Calculated properties

- O vacancy with 2 of its neighboring O swapped for 2 N, near the a-HfO2/a-InGaZn4O7 interface, 0.2 Å into the amorphous HfO2 from interface 1: TASK (remark: one site in one model; the glass itself may hold the carrier; the defect moves or rebonds away from this site; the same calculation in HSE06 missed its lab check) thermodynamic transition level ε(+4/+1) relative to the valence band maximum of amorphous InGaZn4O7 1.46 eV, thermodynamic transition level ε(+1/0) relative to the valence band maximum of amorphous InGaZn4O7 1.70 eV
- W3 supported on H-capped Si(110), with a single H atom per top-layer Si atom, lowest form found, including any reaction with the surface: rev-vdW-DF2 (remark: the same calculation in r2SCAN+rVV10 missed its lab check; it reacts with the surface, and a lower structure may well be missing) average adatom–adatom binding energy per atom of the cluster, isolated-adatom reference (positive = attractive) 0.70 eV, formation energy per atom with respect to bulk metal 2.66 eV, binding energy per atom relative to free atoms (positive = bound) 6.07 eV
- β-silicon nitride, complex of substitutional carbon on the nitrogen site and substitutional boron on the silicon site, charge -1, spin 1/2, on the N site with 3 Si at a mean 1.73 Å, about Cs symmetry, nucleus: N with 3 Si at 1.73 to 1.74 Å, 2.86 Å from the atom with the most spin, mean of 2 alike: r²SCAN on HSE06 geometries (remark: in a test radical the isotropic part was over 25% off the all-electron value) ¹⁴N isotropic hyperfine coupling constant 7.49 MHz, ¹⁴N dipolar HFCC A_dip (A∥ = A_iso + 2A_dip) 3.08 MHz
- Sc/Ta-codoped HfO2 in the antipolar Pbca phase, 6.25 cation% Sc and 6.25 cation% Ta, stress-free, one quasi-random Hf28Sc2Ta2O64 cell: DFT-LDA (remark: not checked against measurements) pseudocubic lattice parameter, shortest axis 4.936 Å, intermediate pseudocubic lattice parameter 4.992 Å, max(apc, bpc, cpc) 5.166 Å
- amorphous In-Ga-Zn oxide (In:Ga:Zn = 3:2:1), Ga atom (bonded to 4 O; 3.38 Å from the defect) at interstitial H (charge +1; as a hydroxyl; nearest metals Ga at 2.4 Å, Ga at 2.7 Å, In at 2.8 Å, Ga at 3.1 Å and Ga at 3.4 Å): r2SCAN meta-GGA (remark: not checked against measurements; a learned potential made the glass; without the cell's charged background, about 0.2 eV higher per unit of positive charge; with the core hole its sign may differ) initial-state Ga 1s core-level binding energy shift relative to the Ga average in the defect-free film -0.57 eV, initial-state gallium 1s core-electron binding energy minus that of the same atom without the defect 0.09 eV
- SiO2 (silica) (space group P3_121), α-quartz structure, in biaxial tension in (10-10), equal strains in the plane, free along its normal: r2SCAN meta-GGA εzz at εxx = εyy = 6.2% -0.8 %, εzz at εxx = εyy = 6.5% -1.1 %, εzz at εxx = εyy = 7% -1.6 %, εzz at εxx = εyy = 8% -2.6 %, εzz at εxx = εyy = 10% -4.6 %, εzz at εxx = εyy = 12% -6.7 %
- a single Cu adatom at an A step (with a square microfacet) of Pt(111): transition-state theory on RPBE with PBEsol's prefactor (remark: the same calculation in r2SCAN+rVV10 missed its lab check on barriers) step-down hop rate per path at 25 °C 3.9e+08 s⁻¹, step-down hop rate per path at 100 °C 2.3e+09 s⁻¹, step-down hop rate per path at 250 °C 1.7e+10 s⁻¹, step-down hop rate per path at 400 °C 5.1e+10 s⁻¹
- HfO2:Ba (Pca2₁, 3.12% cation-site substitution, 1.56% of O sites vacant for charge balance), clamped to the polar phase's (111) plane at -3% biaxial strain, in its own lowest orientation, one quasi-random Hf31BaO63 cell: r2SCAN meta-GGA (remark: not checked against measurements) relative energy (polar Pca2_1 film = 0) 0.0 meV per formula unit
- α-AlF3(01-12) with one added AlF3 unit, ligand transfer F* + BBr3 → Br* + BFBr2, which hands Br to the added Al atom (originally bonded to 5 F), 1.92 nm² cell: transition-state theory on rev-vdW-DF2//r²SCAN+rVV10 (remark: r2SCAN+rVV10 missed its lab check on barriers; the barrier may be largely the molecule's release from another site) base-10 logarithm of the forward rate per unoccupied site in s⁻¹, from the gas at 1 Torr, 150 °C -3.8, base-10 logarithm of the forward rate per unoccupied site in s⁻¹, from the gas at 1 Torr, 250 °C -3.0, base-10 logarithm of the forward rate per unoccupied site in s⁻¹, from the gas at 1 Torr, 350 °C -2.4, base-10 logarithm of the forward rate constant in s⁻¹ at 150 °C, with the adsorbed state as the initial state 1.9, base-10 logarithm of the forward rate constant in s⁻¹ at 250 °C, with the adsorbed state as the initial state 3.8, base-10 logarithm of the forward rate constant in s⁻¹ at 350 °C, with the adsorbed state as the initial state 5.1
- Ru/Ir(111) (fcc) with one Ru adatom per cell, 102 Å² surface cell: PBEsol with spin–orbit coupling + Boltzmann transport (remark: the same calculation in r2SCAN missed its lab check) non-specularity 1 − p of electron scattering (0 if specular) 0.747, surface-scattering contribution to the resistivity–thickness product per surface, thick-film limit 4.66 μΩ cm nm, diffuse-scattering cross-section of a single defect 25.9 Å², defect contribution to resistivity times film thickness, relative to the clean surface and normalized to 1 defect/nm² 1.61 μΩ cm nm
- bimolecular gas-phase addition step H2 + MoO2Cl2 → MoH(O)(OH)Cl2: CCSD(T)//ωB97X-D3(BJ) (remark: not checked against measurements; its basis overbinds saddles with such heavy atoms, so the barrier is probably too low) activation enthalpy at 298 K relative to the separated reactants on the singlet surface 180.7 kJ mol⁻¹
- lanthanum-substituted HfO2 in the polar oIII phase (Pca2_1, 12.5 cat.% dopant aggregated on neighboring cation sites, compensated by V_O on 3.12% of the O sublattice), stress-free, Hf28La4O62 cell, single domain, axis 1 the long one and 3 along the polarization as counted from fluorite: DFT (PBEsol) (remark: not checked against measurements; the polar phase is strongly distorted; uncertain, as one strain is very soft) piezoelectric strain coefficient d31 0.9 pm/V, piezoelectric strain coefficient d32 -3.2 pm/V, piezoelectric strain coefficient d15 7.5 pm/V, piezoelectric strain coefficient d24 27.4 pm/V
- electron-impact fragmentation of PH2Br gas into the cation PH2⁺ and the atomic anion Br⁻: CCSD(T)//ωB97X-D3(BJ) (remark: not checked against measurements) 0 K thermochemical limit for the reaction 9.18 eV
- solid Ga(PMe3)Cl3, molecular crystal, space group P21/m, 2 formula units per primitive cell, hypothetical packing copied from the Al analogue: r²SCAN-D4//rev-vdW-DF2 (remark: the same calculation in rev-vdW-DF2 missed its lab check on differences between like compounds) static energy of sublimation ΔE_sub, phonons and molecular vibrations excluded 116.0 kJ mol⁻¹, molar sublimation enthalpy Δ_subH_m(298 K) 111.2 kJ mol⁻¹, D4 dispersion contribution to the static sublimation energy 46.6 kJ mol⁻¹
- vacant O site near the interface of (001)-oriented monoclinic HfO2 on amorphous SiO2, 6.0 Å into the amorphous SiO2 from interface 1, total charge +1, reaction: Si-H-Si → Si-Si + H on a nearby anion: r2SCAN meta-GGA (remark: one path at one site in one model; not checked against measurements) Ea,fwd 2.03 eV, Ea,rev 1.32 eV, ΔE_rxn 0.71 eV
- P21/c HfO2 with 3.12% of the cations replaced by Sr, charge-balanced by O vacancies at 1.56% site concentration, stress-free, one quasi-random Hf31SrO63 cell: r²SCAN+rVV10 mean Bader net atomic charge on strontium 1.59 e, mean Bader net atomic charge on hafnium 2.72 e, mean Bader net atomic charge on oxygen -1.36 e
- HfSi2 (hafnium disilicide) (space group Cmcm), silicon self-interstitial: r²SCAN + transition-state theory with r²SCAN vibrations (remark: this method missed its lab check on diffusion in compounds) log10(D_defect,a / cm² s⁻¹) at 300 °C -8.9
- m-hafnium oxide, substitutional lanthanum on the hafnium site, net spin 3 μB at charge +2 and 2 μB at charge +1: DD-r²SCAN (remark: the same atoms are lower as another defect) mass-weighted atomic displacement between the relaxed +2 and +1 charge states 3.50 amu^½ Å, largest shift in atomic position between the relaxed +2 and +1 charge states 0.15 Å
- N2H4/Cl/Si0.5Ge0.5(100)-(2×1) with 1 ML Cl, i.e. one Cl per surface dimer atom, coverage 0.82 per nm², intact: ωB97M-V//r²SCAN+rVV10 (remark: not checked against measurements; one random arrangement of the alloy) Ead (negative values indicate attraction to the surface) -0.68 eV
- bare Cu(111), ordered monolayer of the phosphonic acid C11H26NO3P (R-PO(OH)2 → RPO3H* + ½ H2, R = 11-aminoundecyl): BEEF-vdW on rev-vdW-DF2 geometries (remark: not checked against measurements; a small difference, which magnifies errors) energy change per molecule added on taking the packing density from 3.64 to 4.55 per nm² (negative if energy is released) -1.4 eV, energy change per molecule added on taking the packing density from 4.55 to 5.21 per nm² (negative if energy is released) -1.0 eV
- surface reaction SiH2N(C(CH3)(NCH(CH3)2))(CH(CH3)2)(ads) → SiHN(C(CH3)(NCH(CH3)2))(CH(CH3)2)(ads) + H(ads) on CoSi2(110) with Co/Si termination: harmonic transition-state theory on rev-vdW-DF2 (remark: this method missed its lab check on barriers) log10 of the rate constant of the forward reaction in s⁻¹ at 200 °C 11.5, log10 of the rate constant of the forward reaction in s⁻¹ at 300 °C 11.9, log10 of the rate constant of the forward reaction in s⁻¹ at 400 °C 12.2, log10 of the reverse rate constant in s⁻¹ at 300 °C, per site at unit coverages 11.3
- amorphous In-Ga-Zn oxide (In:Ga:Zn = 1:1:4), O atom (bonded to 1 In, 1 Ga and 1 Zn; 3.25 Å from the defect) at interstitial H (charge -1; as a hydroxyl; nearest metals Zn at 2.4 Å, Zn at 2.4 Å, Ga at 3.1 Å, In at 3.4 Å and Ga at 3.4 Å): r2SCAN meta-GGA (remark: such values missed their lab check; a learned potential made the glass; metals trap two of the electrons, and in HSE06 such forms are almost never as stable as charge +1) ¹⁷O quadrupolar coupling constant C_Q 4.60 MHz, asymmetry parameter η of the electric field gradient tensor 0.86
- L12 ZrIr3 (space group Pm-3m), r2SCAN structure: r²SCAN + Boltzmann transport with a constant relaxation time (remark: this method missed its lab check on Hall coefficients for a constant mean free path) low-field ordinary Hall constant at 295 K (positive if hole-like) 2.28 ×10⁻¹⁰ m³/C
- W(110) with adsorbed cyclo-CCHCHCCHCH: RPBE//rev-vdW-DF2 (remark: the same calculation in rev-vdW-DF2 missed its lab check) formation energy relative to CH4(g) and H2(g) 7.21 eV